Simulation summary

| Crystal | Symmetry | System | Method | Remark | Result |
|---|---|---|---|---|---|
| Mo₃RuNi₂Si₃ | P3m1 | - | DFT (PBE) | - | lattice constant a 3.955 Å; lattice constant c 10.10 Å; density 7.165 g/cm³; mean distance to the nearest neighbour 2.403 Å |
| MgLu₂O₄ | I4/mmm | - | DFT (PBE) | - | formation energy -2.92 eV per atom |
| MnFeNi₂ | Pmm2 | -3.6% [100] uniaxial strain | MEAM (force field) | - | volume 11.4 Å³ per atom |
| TaMo₂N₃ | P3̄m1 | - | SevenNet-l3i5 (machine-learned potential) | - | lowest optical phonon at the zone centre (negative if imaginary) -123.7 cm⁻¹ |
| SrAl2Si2 | P-3m1 | at 3 GPa | RPBE | - | density of states within about 0.2 eV of the Fermi level 0.132 states/eV per atom |
| HfSi₅N₈ | I4̄ | - | GLLB-SC | - | theoretical smallest direct gap 5.886 eV |
| Zn₂CdWO₆ | Imm2 | - | HSE06@PBE | - | theoretical band gap 2.97 eV |
| Ga₂SbI | P3m1 | - | rev-vdW-DF2 | doubtful | density of states within about 0.4 eV of the Fermi level 0.276 states/eV per atom |